r²SCAN predicts that Fr2SrTa2O7 in I4/mmm, No. 139 has a nearest neighbours (Ta–O) of 1.85 Å, a nearest neighbours (Sr–O) of 2.76 Å and a nearest neighbours (Fr–O) of 2.96 Å.
r²SCAN predicts that Zr6WIr5 in Immm has an interband ε2 (0.5 eV) of 80, an interband ε2 (0.75 eV) of 51, an interband ε2 (1 eV) of 36, an interband ε2 (1.25 eV) of 29, an interband ε2 (1.5 eV) of 27 and an interband ε2 (2 eV) of 22.
r²SCAN predicts that Sc6Co5Al in Immm has a states at the Fermi level per eV per atom of its element (Sc 3d) of 0.54, a states at the Fermi level per eV per atom of its element (Co 3d) of 0.29 and a states at the Fermi level per eV per atom of its element (Al 3p) of 0.41.
HSE predicts that SrIrO3 in P-1, No. 2 has a calculated least direct gap of 0.74 eV.
r²SCAN gives Zr3CBiN in P-3m1, No. 164 a field gradient Vzz (N) of -0.49 ×10²¹ V/m², a field gradient's asymmetry (N) of 0.00, a quadrupole coupling size (N) of 0.241 MHz and a highest NQR line (N) of 0.181 MHz.
r²SCAN predicts that Ba3Bi2ZnO9 in P-3m1 has a sunlight absorbed by an opaque piece of 83 %, a daylight through a 10 nm film of 79 %, a width of hyperbolic range of 0.00 eV and a mean interband ε2 from 800 to 2500 nm of 2.3.
r²SCAN predicts that YSc in Cm, No. 8 has a volume of 29.1 Å³/atom.
r2SCAN shifted to the HSE06 gap gives Pb2TmSbO6 in C2/c, No. 15 (remark: 4f levels left out) an onset of direct absorption at 1 per μm of 3.97 eV, a calculated onset above band gap of 0.04 eV, an onset of direct absorption at 10 per μm of 4.56 eV, a direct absorption at 589 nm of 0.00 per μm and an efficiency of an ideal solar cell 0.5 μm thick by direct absorption of 0.0 %.
r²SCAN predicts that Mn2Au3 in C2/m has a resistivity times mean free path along worst axis of 17.3 ×10⁻¹⁶ Ω m².
r2SCAN+U predicts that Ra2Cu(OH)6 in P21/c has a mean Bader basin volume (Ra) of 27.1 Å³, a mean Bader basin volume (Cu) of 11.2 Å³, a mean Bader basin volume (O) of 15.8 Å³ and a mean Bader basin volume (H) of 2.2 Å³.
r²SCAN gives BaMgPd2 in Pmmn, No. 59 a width of hyperbolic range of 0.00 eV and a mean interband ε2 from 800 to 2500 nm of 24.
r²SCAN gives CsLiBaP2O7 in P2_1/c, No. 14 an electron mass (along b) of 0.49 m_e, an electron mass (at 6° from [10−1]) of 0.52 m_e and an electron mass (at 22° from the normal to the bc plane) of 0.55 m_e.
r2SCAN+U gives Fr2KCrF6 in Fm-3m, No. 225 a calculated least direct gap of 4.18 eV and a calculated band gap with spin-orbit coupling of 4.13 eV.
r2SCAN+U gives Sr2LaMoO6 in C2/m a field gradient Vzz (Sr) of -3.68 ×10²¹ V/m², a field gradient's asymmetry (Sr) of 0.50, a quadrupole coupling size (Sr) of 27.1 MHz, a highest NQR line (Sr) of 4.43 MHz, a field gradient Vzz (La) of -11.9 ×10²¹ V/m² and a field gradient's asymmetry (La) of 0.69.
HSE predicts that Fr2LiAmBr6 in Fm-3m, No. 225 has a calculated least direct gap of 2.47 eV.
r²SCAN predicts that Ti5VS10 in P-1 has an elastic constant (C45) of -0.4 GPa, an elastic constant (C46) of -3.0 GPa and an elastic constant (C56) of 11.3 GPa.
r²SCAN gives NaIn in Fd-3m a states at the Fermi level per eV per atom of its element (In 5s) of 0.072 and a states at the Fermi level per eV per atom of its element (In 5p) of 0.15.
r2SCAN shifted to the HSE06 gap gives KAcPdO3 in C2/m, No. 12 a refractive index at 589 nm (at 4° from c) of 2.01, a refractive index at 589 nm (nearly perpendicular to the bc plane) of 2.29 and a refractive index at 589 nm (along b) of 2.42.
r²SCAN predicts that Ca2Cu7Al12 in P-3, No. 147 has an interband ε2 (0.5 eV) of 112, an interband ε2 (0.75 eV) of 70, an interband ε2 (1 eV) of 52, an interband ε2 (1.25 eV) of 39, an interband ε2 (1.5 eV) of 29 and an interband ε2 (2 eV) of 28.
r2SCAN+U gives Cu2CoO3 in Pmmn, No. 59 a quadrupole coupling size (Co) of 83.4 MHz and a highest NQR line (Co) of 17.8 MHz.
r²SCAN predicts that SrY2TiN4 in Cmcm, No. 63 has an energy of formation of -1.70 eV/atom.
r²SCAN gives KTl2NpF8 in I-4m2, No. 119 a mean electron mass of 14.00 m_e.
r²SCAN gives ordered Ba0.5Sr0.5Pd2 in F-43m, No. 216 a volume of 20.9 Å³/atom.
r²SCAN predicts that Ca4Pt3Ge in Pmm2, No. 25 has a resistivity times mean free path along worst axis of 93.1 ×10⁻¹⁶ Ω m².